DFT results

## 4H-CSi (P63mc, no. 186), interstitial F atom next to a B-on-C substitution (F_i–B_C), 4H polytype, charge +1, spin 1/2, on the quasi-cubic site of C, about Cs symmetry, nucleus: C with 4 Si at 1.89 to 1.90 Å, 3.05 Å from the atom with the most spin, mean of 2 alike
r²SCAN on HSE06 geometries results
net spin on the atom (in its Voronoi cell): 0.051 electrons

## Si, interstitial H atom next to a lattice vacancy (H_i–V_Si), charge 0, spin 1/2, about Cs symmetry, nucleus: Si with 4 Si at 2.35 to 2.36 Å, 5.89 Å from the atom with the most spin
DD-PBE0 on HSE06 geometries results
net spin on the atom (in its Voronoi cell): 0.016 electrons